First-principles data

With r²SCAN, we obtain for beryllium on a lattice site (BeGe) in Ge (at the measured lattice, charge -2, Td symmetry, atom: the defect's Be, with 4 Ge as neighbours) an Einstein wavenumber ν̃_E in the stiffest direction with the remaining atoms held fixed of 513 cm-1, a ν̃_E (intermediate-stiffness axis, all other atoms fixed) of 512 cm-1 and an Einstein-oscillator wavenumber ν̃_E for one atom vibrating along its axis of smallest force constant in an otherwise rigid lattice of 512 cm-1.
Calculations on a bilayer of SnSSe (Se-Sn-S from the bottom) on SnS2 midway between AbC AcB and AbC BaC stacking (sites lettered from the bottom, anions in capitals, strained to a common lattice) with optB86b-vdW (remark: not checked against measurements; sensitive to the choice of valence shells) yield a stacking energy with respect to AbC AcB of 20.83 meV per unit cell and an interlayer distance between facing atomic planes of 3.132 Å.
Calculations on the beryllium–beryllium complex (BeB–BeB) in zinc-blende BN (most stable configuration of each charge state) with r²SCAN (remark: not checked against measurements) yield a relaxation volume for q = -1, EF at the VBM of 5.4 Å³, a relaxation volume for q = -1, EF at the CBM of 4.9 Å³, a minimum dE_f/dε over defect orientations for biaxial tensile strain in the (001) plane, q = -1, EF at the VBM of -241 meV/%, a (dE_f/dε_∥)_max over orientations, (001) biaxial strain, tension positive, q = -1, EF = E_VBM of -144 meV/%, a strain derivative of the defect formation energy for uniaxial stress along [110] (tensile strain positive), charge state -1, EF at the VBM, minimum over defect orientations of -121 meV/% and a max ∂E_form/∂ε for [110] uniaxial stress, tension positive, maximum taken over orientations, charge state q = -1, εF = VBM of -24 meV/%.
Calculations on I loss from adsorbed AlI3 to give AlI2* and I* on the Al/Rh termination of RhAl(110) after preadsorption of 3.0 PF3/nm² (slab cell with a surface area of 1.01 nm²) with optB88-vdW//rev-vdW-DF2 (remark: the same calculation in rev-vdW-DF2 missed its lab check on clean surfaces' barriers; the layer rearranges into a higher form than its reference, and a lower one may exist; no saddle, as the path falls straight to the products) yield an apparent barrier along the proposed path, referenced to the gas-phase reactant of -2.47 eV.
With r²SCAN, we obtain for a vacancy of Sn in rutile SnO2 in P42/mnm (net spin 0 μB at charge 0 and 1 μB at charge -1, in a metastable form at charge 0) (remark: the same atoms are lower as another defect; this method missed its lab check) a (0/-1) CTL above the VBM of 0.50 eV and a (0/-1) CTL below the CBM of 1.27 eV.
With TASK, we obtain for a Ga-site vacancy close to the SiO2/GaN(1-100) interface (1.5 Å deep in GaN, measured from interface 2, 4-fold coordinated by N) (remark: one site in one model; the same calculation in HSE06 missed its lab check) an E(0/-1) − EV, with EV of GaN of 0.75 eV and an E(-1/-2) − EV, with EV of GaN of 1.23 eV.
Calculations on the tin–oxygen complex (SnGa–ON) in GaN (charge state 0, Cs symmetry) with RPBE at r2SCAN's lattice yield a mean O–Ga distance (defect O to 3 Ga neighbours) of 1.914 Å.
Calculations on the gas-phase reaction Sc(N(CH3)2)3 + HI → Sc(N(CH3)2)2I + HN(CH3)2 with ωB97M-V//ωB97X-D3(BJ) (remark: this method missed its lab check on transition metals' reaction enthalpies) yield a 298 K reaction enthalpy of -122.0 kJ/mol, a reaction Gibbs energy ΔrG at 100 °C and 1 bar of -133.9 kJ/mol, a reaction Gibbs energy ΔrG at 200 °C and 1 bar of -137.1 kJ/mol, a reaction Gibbs energy ΔrG at 300 °C and 1 bar of -140.1 kJ/mol and a reaction Gibbs energy ΔrG at 400 °C and 1 bar of -142.9 kJ/mol.
With DD-RSH-CAM, we obtain for a lanthanum-on-hafnium substitution (LaHf) in t-HfO2 (remark: this method missed its lab check) a most positive thermodynamically stable charge state of 1 e and a lowest stable charge state q of -2 e.
With harmonic transition-state theory on r2SCAN+rVV10//rev-vdW-DF2, we obtain for the surface reaction AlI2* + CuI* → AlI3* + Cu* on an Al/Cu-terminated η2-CuAl(001) slab in the b < c < a axis setting (remark: the same calculation in rev-vdW-DF2 missed its lab check on barriers; a lower path, on which other bonds change too, may exist) a base-10 logarithm of the per-site forward rate constant in s⁻¹ at 200 °C and unit coverages of 1.7, a base-10 logarithm of the per-site forward rate constant in s⁻¹ at 300 °C and unit coverages of 3.5, a base-10 logarithm of the per-site forward rate constant in s⁻¹ at 400 °C and unit coverages of 4.9 and a log10 of the reverse rate constant in s⁻¹ at 300 °C, per site at unit coverages of 8.4.
With PBEsol on HSE06 geometries, we obtain for the hafnium–calcium complex (HfAl–CaAl) in α-Al2O3 (charge +1, spin 1/2, about C1 symmetry, nucleus: Al with 6 O at 1.84 to 1.97 Å, 1.87 Å from the atom with the most spin) (remark: the isotropic part lacks core polarization) an isotropic component of the aluminum-27 hyperfine interaction of -9.52 MHz and a ²⁷Al anisotropic hyperfine constant b (A∥ = a + 2b) of 0.61 MHz.
With RPBE//r2SCAN+rVV10, we obtain for the removal of one surface atom as AuCl3(g) on initially clean Au(111) after adsorption of 3.4 Cl atoms per nm² (0.87 nm² slab cell) (remark: not checked against measurements; an upper bound) a lowest removal energy found among the sites, with any ligands supplied by the surface of 1.89 eV.
With PBEsol on r2SCAN geometries, we obtain for Ir in solid solution in cubic CTa in Fm-3m, #225 (chemical potentials bounded by the elemental phases or spontaneous vacancy formation, competing compounds not considered) (remark: the same calculation in r2SCAN missed its lab check) an equilibrium activation energy for diffusion by the Ta vacancy mechanism, relative to its most stable site (Ta-rich limit) of 7.76 eV, an activation energy for C-vacancy-mediated diffusion at equilibrium under Ta-rich conditions, referenced to the most stable site of 3.95 eV, an activation energy for Ta-vacancy-mediated diffusion at equilibrium under C-rich conditions, referenced to the most stable site of 7.33 eV and an equilibrium activation energy for diffusion by the C vacancy mechanism, relative to its most stable site (C-rich limit) of 5.24 eV.
With HSE06 on r2SCAN geometries, we obtain for a Zn atom (bonded to 4 O; to 5 O without the defect; 2.37 Å from the defect) at an O vacancy holding one H (charge -1; as H on metal; the missing O was bonded to 4 Zn; nearest metals Zn at 1.6 Å, Zn at 1.8 Å, Zn at 1.8 Å, Zn at 2.5 Å and Zn at 3.4 Å) in a-Ga-Zn-O (cation ratio Ga:Zn = 1:5) (remark: such values missed their lab check; a learned potential made the glass; metals trap two of the electrons, and in HSE06 such forms are almost never as stable as charge +1; the sign means little, as η is near 1) a QCC C_Q for Zn-67 of -20.6 MHz.
With DD-PBE0 on HSE06 geometries, we obtain for a chromium-on-aluminum substitution (CrAl) in AlN (charge -1, spin 2, about C3v symmetry, nucleus: Al with 4 N at 1.86 to 1.91 Å, 3.08 Å from the atom with the most spin, mean of 3 alike) (remark: the isotropic part lacks core polarization) an isotropic component of the aluminum-27 hyperfine interaction of 4.42 MHz and a ²⁷Al anisotropic hyperfine constant b (A∥ = a + 2b) of 0.58 MHz.
With PBEsol ΔSCF on r2SCAN+rVV10 geometries, we obtain for a C atom (in C5H7O; bonded to 3 H and C; one of 2 alike) of reacted acetylacetone (enol) (split into C5H7O (on Ti), O (on Ti) and H (on Ti)) on bare Ti(0001) (coverage 0.84 per nm²) (remark: not checked against measurements; other products may be lower) a core-level C 1s binding-energy shift (relative to C bonded to 3 H and C in gaseous Hacac, a mean over 2 such atoms, after adding the adsorbate-free surface's work function) of -1.74 eV.
Calculations on the band of the symmetric C-H stretch of CH3 bonded to N (3 modes per cell) at the reacting site after the step N-H* + Hf(NEtMe)4 → N-Hf(NEtMe)3* + HNEtMe on Si(100)-(2×1):H,NH2 (one of each per dimer, NH2 at the same end of every dimer in a row) (1.2 nm² per periodic cell) with GGA-PBEsol (remark: not checked against measurements; the product may have lower forms) yield an infrared intensity per cell for polarization perpendicular to the surface of 90 km/mol.
With HSE, we obtain for the vacancy–hafnium complex (VY–HfY) in cubic O3Y2 in Ia-3, #206 (most stable configuration of each charge state) (remark: not checked against measurements) a lowest eigenvalue of the elastic dipole tensor in charge state -2, with the Fermi level at the VBM (positive for lattice expansion) of -2.8 eV, an intermediate principal value of the elastic dipole tensor (positive = expansive) for charge state -2, Fermi level at the VBM of 1.4 eV and a largest eigenvalue of the defect force-dipole tensor at charge -2, with the Fermi level at the valence band edge (positive when the defect expands the lattice) of 9.5 eV.
With RPBE//r2SCAN+rVV10, we obtain for the reaction Sn* + 4 F* + 3 Htfac(g) → Sn vacancy + SnF(tfac)3(g) + 3 HF(g) (tfac = trifluoroacetylacetonate) at a top Sn atom (originally bonded to 6 F) on SnF4 (001) (1.65 nm² slab cell) (remark: r2SCAN+rVV10 missed its lab check on which materials etch) an overall reaction energy, normalized per atom removed of 2.37 eV.
With PW6B95-D3(BJ)//ωB97X-D3(BJ), we obtain for the gas-phase abstraction SiCl(CH3)3 + Cl → SiCl(CH2)(CH3)2 + HCl (remark: the same calculation in ωB97M-V missed its lab check on activation energies; the saddle lies below the separated products) an activation enthalpy at 298 K relative to the separated reactants on the doublet surface of -18.9 kJ/mol.
Calculations on the reaction AlH3(N(CH3)3)* → AlH3* + N(CH3)3* on Al-terminated Ni2Al3(10-11) with rev-vdW-DF2 (remark: this method puts whole depositions too far uphill) yield an energy change of the surface reaction, each species adsorbed on its own of 0.00 eV.
Calculations on an Al vacancy near the interface of pseudomorphic Al0.25Ga0.75N on GaN(0001) (1.0 Å into the Al0.25Ga0.75N from interface 2, the N face, (000-1), of GaN against Al0.25Ga0.75N, at a site bonded to 4 N) with HISS (remark: one site in one model; a metastable level in HSE06; the defect moves or rebonds away from this site; the same calculation in HSE06 missed its lab check) yield an E(+3/+2) − EV, with EV of GaN of 1.56 eV.
Calculations on loss of cyclopentadienyl from Al(CH3CH(CH2)CH3)2(Cp)* to give Al(CH3CH(CH2)CH3)2* and (Cp)* on the Al termination of RuAl(100) with harmonic transition-state theory on optB88-vdW//rev-vdW-DF2 (remark: the same calculation in rev-vdW-DF2 missed its lab check on barriers; an adsorbate's ring lies on the surface, and has nearly left its metal; no saddle, and the path may rise further) yield a lg(k_fwd/s⁻¹) at 200 °C of 11.6, a lg(k_fwd/s⁻¹) at 300 °C of 11.7 and a lg(k_fwd/s⁻¹) at 400 °C of 11.8.
Calculations on the second intermediate in the aqueous cleavage of the Ti-O bond of Ti(OH)3-OSi(OH)3 (a cluster model of a silicate of Ti) by F⁻ (3 further explicit waters, etchant at 1 mol/L, a path on which the metal first binds the new group; at this point: with the bond whole and a new group other than water on the metal) with ωB97M-V/SMD//B3LYP-D4 yield a Wiberg bond index (WBI) for the Ti-O bond to the departing group of 0.11 and a Wiberg bond index (WBI) for the new Ti-F bond of 0.48.
With r2SCAN-D4//ωB97X-D3(BJ), we obtain for the gas-phase reaction of Cu(dmap)2 with atomic hydrogen to give Cu(CH3N(CH3)CH2CH(CH2)O)(dmap) and H2 (dmap: 1-dimethylamino-2-propoxide) (remark: the same calculation in ωB97M-V missed its lab check on transition metals' reaction enthalpies; a species has a lower, rearranged form) a 298 K reaction enthalpy of -55.2 kJ/mol.
Calculations on the titanium–gallium complex (TiMg–GaMg) in MgO (charge -1, spin 1, about C2v symmetry, nucleus: Ti with 6 O at 2.16 to 2.28 Å, part of the defect and with the most spin) with r2SCAN on HSE06 geometries (remark: transition-metal guests' couplings missed their lab check; the orbital term is left out, and may be large; in a test radical the isotropic part was over 25% off the all-electron value) yield a dipolar hyperfine constant T for ⁴⁷Ti (A∥ = a_iso + 2T) of -6.67 MHz.
Calculations on B in a subsurface interstice of the Mo/Si-terminated tetragonal MoSi2(110) slab (1.9 B nm⁻², minimum-energy site for 2.15 Å ≤ depth ≤ 4.3 Å) with r2SCAN+rVV10 on rescaled rev-vdW-DF2 geometries (remark: the same calculation in rev-vdW-DF2 missed its lab check on pure metals) yield a boron absorption energy (gas reference: BH3 minus 3/2 H2, negative for exothermic uptake) of 0.57 eV and an energy referenced to boron adsorbed on the surface of 0.85 eV.
With rev-vdW-DF2, we obtain for W_6 cluster on the clean m-WO3(001) surface (lowest-energy structure found, unreacted with the surface) (remark: the same calculation in r2SCAN+rVV10 missed its lab check; includes a change of depth between the clusters; rests on an intact structure that is metastable against reacting with the surface) an E_4 + E_2 − EN (adsorbed clusters, N the total number of atoms) of 0.72 eV.
Calculations on V_Ga near the interface of pseudomorphic In0.5Ga0.5As on InP(001) (8.1 Å deep in In0.5Ga0.5As, measured from interface 1, 4-fold coordinated by As) with HISS (remark: one site in one model; a metastable level in HSE06; the defect moves or rebonds away from this site; a broken-symmetry spin state; the same calculation in HSE06 missed its lab check) yield an E(0/-1) − EV, with EV of In0.5Ga0.5As of 0.60 eV.
With RPBE//r2SCAN+rVV10, we obtain for the etch step *RuO2 + *Cl → RuO2Cl(g) (the Ru is an adatom, and takes Cl from the terrace) on Ru(10-10) + 1.1 Cl nm⁻² (terrace) (0.92 nm² slab cell) (remark: not checked against measurements; its electronic state is in doubt; r2SCAN+rVV10's magnetism here may be an artefact) an activation energy barrier of 0.50 eV and a reverse activation energy from the adsorbed products of -0.02 eV.
With rev-vdW-DF2//r2SCAN+rVV10, we obtain for SiH2(NHtBu)2 adsorbed on bare β-Ga2O3(010) (coverage 0.49 per nm², reacted: split into SiC4H11N (on Ga and O) and C4H11N (unbound), 1 Si-H and 1 Si-N bonds opened and 1 N-H bond formed) (remark: not checked against measurements; the surface is metastable, as it has a lower form; other products may be lower) an adsorption energy with surface reaction, referenced to the gas-phase molecule (exothermic negative) of -3.67 eV.
With ωB97M-V//ωB97X-D3(BJ), we obtain for the WCl5···SiHCl reactant complex on the gas-phase insertion pathway to W(SiHCl2)Cl4 (spin-1/2 state) (remark: not checked against measurements; strong spin-orbit coupling is left out) an enthalpy minus the summed enthalpies of the isolated reactants, all at 298 K of -109.9 kJ/mol.